[PBEsol] ScMn₂Ga₄ (No. 139): ΔE_f = -0.35 eV atom⁻¹